r2SCAN+rVV10 predicts that 2H-MoTe2 (space group P63/mmc) doped with 1.6×10²¹ cm⁻³ fluorine occupying 6.25% of the tellurium sites (bulk layered crystal, periodic array of neutral dopants, at the undoped r2SCAN+rVV10 lattice, a competing form, site symmetry m) (remark: not checked against measurements) has an excess energy over the preferred structure with the dopant on a site of 3m symmetry of -0.02 eV, an average distance from F to its nearest neighbors of 2.415 angstrom, a shortest F nearest-neighbor distance of 2.181 angstrom, a maximum F–ligand bond length of 2.882 angstrom, a magnitude of the F off-centring from the lattice site of 0.62 angstrom and a magnetic moment per dopant atom of 1 Bohr magnetons.